Relaxed structures from a DFT study of Ruddlesden-Popper Sr4Ti3O10 with 2 Hf for Ti in 2 formula units; lowest arrangement found, stress-free

They can include metastable forms, forms that only their symmetry keeps from distorting, and reference structures, such as a clean host or a free molecule. Many lattices were held, and may come from another functional. Learned potentials proposed many of the starting structures, and made any amorphous part.

A crystal, started in the Ruddlesden–Popper n = 3 structure (2 Hf, 20 O, 8 Sr and 4 Ti atoms), loosely relaxed in PBEsol with the lattice free:
34
Lattice="3.9337 3.9331 -0.0006 3.9345 -3.9339 -0.0029 -1.9605 -1.9708 -14.2797" pbc="T T T"
O 1.607 -4.009 -14.25
O 4.011 -2.365 -14.279
O -0.039 -1.606 -14.262
Ti 1.981 1.95 -14.249
Sr 3.934 -3.941 -12.252
O 1.989 1.924 -12.281
O 2.006 -1.974 -12.231
Sr 3.932 -0.004 -12.248
O 2.017 -3.959 -10.33
O 0.025 -2.019 -10.317
Ti 1.954 -1.961 -10.276
O 3.962 -1.951 -10.311
Ti 5.887 -1.963 -10.294
O 1.956 -0.021 -10.299
Sr 3.928 -3.938 -8.568
Sr 3.936 -0.003 -8.553
O 2 1.952 -8.36
O 2 -2.008 -8.349
O 0.011 -0.028 -6.123
O 3.943 -0.001 -6.052
Sr 1.978 -1.982 -5.908
Sr 1.989 1.952 -5.913
O 4.256 -1.924 -4.051
Ti 3.947 -0.016 -4.099
O 2.037 -0.323 -4.033
Hf 0.014 -0.014 -4.038
O 5.857 0.294 -4.032
O 3.638 1.895 -4.019
O 3.944 -0.035 -2.072
Sr 1.984 -1.981 -2.002
O 0.016 0.007 -1.96
Sr 1.976 1.952 -2.002
Hf 3.943 -0.011 -0.02
O 4.325 2.011 -0.01

A crystal, started in the Ruddlesden–Popper n = 3 structure (HfSr4Ti2O10), relaxed in r2SCAN+rVV10 with the lattice free:
{"group": "P2_1/c", "cell": {"a": 14.54, "b": 5.57, "c": 5.57, "beta": 101.02}, "sites": [["Hf", "2a", 0, 0, 0], ["O", "4e", 0.0005, 0.6834, 0.8169], ["O", "4e", 0.1466, 0.0016, 0.0725], ["O", "4e", 0.2827, 0.7468, 0.3875], ["O", "4e", 0.2834, 0.2464, 0.3946], ["O", "4e", 0.4207, 0.5011, 0.7095], ["Sr", "4e", 0.1483, 0.0001, 0.5751], ["Sr", "4e", 0.4067, 0.5003, 0.2041], ["Ti", "4e", 0.285, 0, 0.1442]]}

A crystal, started in the Ruddlesden–Popper n = 3 structure (HfSr4Ti2O10), relaxed in LDA with the lattice free:
{"group": "P2_1/c", "cell": {"a": 14.364, "b": 5.515, "c": 5.51, "beta": 100.95}, "sites": [["Hf", "2a", 0, 0, 0], ["O", "4e", 0.0045, 0.6793, 0.8231], ["O", "4e", 0.147, 0.016, 0.0699], ["O", "4e", 0.28, 0.7468, 0.3857], ["O", "4e", 0.2871, 0.2454, 0.3972], ["O", "4e", 0.4216, 0.5132, 0.7074], ["Sr", "4e", 0.149, 0.0019, 0.5801], ["Sr", "4e", 0.4066, 0.5038, 0.2067], ["Ti", "4e", 0.2857, 0.0003, 0.1482]]}

A crystal, started in the Ruddlesden–Popper n = 3 structure (HfSr4Ti2O10), loosely relaxed in PBEsol with the lattice free:
{"group": "P2_1/c", "cell": {"a": 14.464, "b": 5.577, "c": 5.574, "beta": 100.95}, "sites": [["Hf", "2c", 0, 0, 0.5], ["O", "4e", 0.0062, 0.683, 0.3201], ["O", "4e", 0.1468, 0.0212, 0.5668], ["O", "4e", 0.2787, 0.748, 0.8833], ["O", "4e", 0.2882, 0.2446, 0.8959], ["O", "4e", 0.4211, 0.5173, 0.2033], ["Sr", "4e", 0.1483, 0.0022, 0.0834], ["Sr", "4e", 0.4065, 0.5052, 0.7102], ["Ti", "4e", 0.2855, 0.0005, 0.6544]]}

A crystal, started in the Ruddlesden–Popper n = 3 structure (HfSr4Ti2O10), loosely relaxed in PBEsol with the lattice free:
{"group": "Pc", "cell": {"a": 14.474, "b": 5.588, "c": 5.586, "beta": 100.93}, "sites": [["Hf", "2a", 0.2801, 0.25, 0.6418], ["O", "2a", 0.0026, 0.4927, 0.7669], ["O", "2a", 0.1321, 0.2234, 0.5759], ["O", "2a", 0.27, 0.4374, 0.3241], ["O", "2a", 0.2842, 0.0622, 0.956], ["O", "2a", 0.4274, 0.2745, 0.7091], ["O", "2a", 0.588, 0.2271, 0.3067], ["O", "2a", 0.719, 0.4976, 0.1156], ["O", "2a", 0.7311, 0.0017, 0.1229], ["O", "2a", 0.8606, 0.2748, 0.4433], ["O", "2a", 0.9891, 0.0116, 0.2414], ["Sr", "2a", 0.1281, 0.2465, 0.0546], ["Sr", "2a", 0.417, 0.2572, 0.2189], ["Sr", "2a", 0.6018, 0.2437, 0.7961], ["Sr", "2a", 0.8622, 0.2509, 0.9178], ["Ti", "2a", 0.7228, 0.2506, 0.3499], ["Ti", "2a", 0.9962, 0.2508, 0.4821]]}
